PBEsol predicts that rhombohedral VMn$_3$Ag$_3$Se$_8$ in R$\bar{3}$m has an elastic constant C13 of 56.89 GPa, an elastic constant C33 of 89.47 GPa, an elastic constant C44 of 15.12 GPa, a largest spin moment on one atom of 3.641 μB, a Poisson's ratio (Hill average) of 0.372 and a longitudinal speed of sound in a polycrystal of 3.748 km/s.

r2SCAN gives Al4GaN5 in I-4 an elastic constant C13 of 161.0 GPa, an elastic constant C33 of 305.5 GPa, an elastic constant C44 of 189.5 GPa, a Poisson's ratio (Hill average) of 0.245, a Vickers hardness (empirical estimate) of 19.33 GPa and a longitudinal speed of sound in a polycrystal of 9.893 km/s.

r2SCAN predicts that tetragonal FeCrSrP$_2$ in I$\bar{4}$m2 has an elastic constant C13 of 52.98 GPa, an elastic constant C33 of 106.0 GPa, an elastic constant C44 of 43.10 GPa, a largest spin moment on one atom of 1.983 μB, a Poisson's ratio (Hill average) of 0.251 and a longitudinal speed of sound in a polycrystal of 5.602 km/s.

HISS gives trigonal InTe$_2$ in P$\bar{3}$m1 an elastic constant C13 of 37.55 GPa, an elastic constant C33 of 73.99 GPa, an elastic constant C44 of 3.07 GPa, a Poisson's ratio (Hill average) of 0.408, a longitudinal speed of sound in a polycrystal of 3.104 km/s and a transverse speed of sound in a polycrystal of 1.224 km/s.

SG4 predicts that tetragonal CdTiMg$_2$ in P4/mmm has an elastic constant C13 of 50.46 GPa, an elastic constant C33 of 92.88 GPa, an elastic constant C44 of 56.31 GPa and a Poisson's ratio (Hill average) of 0.314.

r2SCAN predicts that tetragonal AlMoTi$_2$ in P4/mmm has an elastic constant C13 of 97.00 GPa, an elastic constant C33 of 216.2 GPa, an elastic constant C44 of 55.17 GPa, a Poisson's ratio (Hill average) of 0.311, a longitudinal speed of sound in a polycrystal of 6.352 km/s and a transverse speed of sound in a polycrystal of 3.328 km/s.

r2SCAN gives trigonal MgSr$_2$Se$_3$ in P$\bar{3}$m1 an elastic constant C13 of 32.61 GPa, an elastic constant C33 of 90.39 GPa, an elastic constant C44 of 34.83 GPa, a Poisson's ratio (Hill average) of 0.263, a longitudinal speed of sound in a polycrystal of 4.465 km/s and a transverse speed of sound in a polycrystal of 2.533 km/s.

PBEsol gives rhombohedral ZnMg$_4$S$_5$ in R3m an elastic constant C13 of 41.23 GPa, an elastic constant C33 of 104.7 GPa, an elastic constant C44 of 16.41 GPa, a Poisson's ratio (Hill average) of 0.353, a longitudinal speed of sound in a polycrystal of 6.000 km/s and a transverse speed of sound in a polycrystal of 2.860 km/s.